First-principles data

PtCoO2 (R-3m), (11-20) surface, 4.3 Å film by DFT (PBE) -> E_vac − EF 4.78 eV
gallium monoarsenide, thin (10-10)-oriented layer, about 10 Å thick, with Sb for the outermost As by DFT (PBE) -> valence band maximum below the vacuum level 3.98 eV
AlInN5Sc3 (Imm2) by revTPSS (remark: doubtful: it includes the strain energy of another functional's geometry) -> formation enthalpy -1.33 eV atom⁻¹
aluminium nitride (Fm-3m), (001) slab, 4.0 Å film by HSE06+D3(BJ) -> calculated band gap 4.07 eV [measured: bulk AlN (wurtzite, P63mc): band gap = 6.0 eV (300 K)]
NbReSi (P-62m), (10-10) slab, 11.8 Å film by r2SCAN meta-GGA -> calculated band gap 0.00 eV [measured: bulk NbReSi (phase not stated): band gap = 0 eV (a metal, no gap)]
Mo2SeTe3 (P-6m2), As_Se defect, 1 in 6 by rev-vdW-DF2 -> lattice constant a 3.484 Å, c 27.27 Å, average distance from the dopant site to its 3 nearest neighbors 2.552 Å, volume change per atom -0.729 %
W2MoSi6 (C222) by MACE-MPA-0 (machine-learned potential) -> compression modulus 303 GPa
Cu3PdZn2 (P-3m1) by WC (remark: doubtful: it includes the strain energy of another functional's geometry) -> ΔH_mix relative to CuZn (Pm-3m) and CuPd (Pm-3m) -60.78 meV/atom
Be2GaTi3 (P-3m1) by r2SCAN meta-GGA -> ρ 4.681 g/cc, average distance from each atom to its closest neighbor 2.569 Å, lattice constant a 4.257 Å, c 5.230 Å, mean separation ⟨d⟩ between beryllium and its 8 closest neighbors 2.599 Å, mean separation ⟨d⟩ between gallium and its 8 closest neighbors 2.634 Å
CrPtTe2 (P-3m1), (10-10) slab, 10.9 Å film by DFT (PBEsol) (remark: doubtful: the cells may differ in a second way, such as a distortion that only some of them made, so their differences needn't come from the stated change) -> surface energy σ 0.44 J m⁻²
AgW4 (Fmmm), (010) slab, 4.5 Å film by DFT (PBE) -> E_vac − EF 4.47 eV
O6Pb2SnTi (I4mm) by DFT (PBEsol) -> lattice constant a 5.657 Å, c 8.085 Å